Simulation summary

When HfNiRuZn in Pmmm, no. 47 is calculated with rMS-RPBEl, the density of states within about 0.4 eV of the Fermi energy is 0.252 states/eV per atom. When BiInTi6 in Amm2, no. 38 is calculated with r²SCAN+SOC, the density of states within about 0.4 eV of the Fermi energy is 1.193 states/eV per atom. When Pt-site Sn in MoPt2-type Pt2W (1 of 18 replaced) is calculated with r²SCAN-L, the density of states within about 0.4 eV of the Fermi energy is 0.562 states/eV per atom. We ran rSCAN on vanadium-site Mo (8-fold site) in V5W4 in I4/mmm, no. 139 (1 of 15 replaced) and found that its density of states within about 0.4 eV of the Fermi energy is 0.961 states/eV per atom.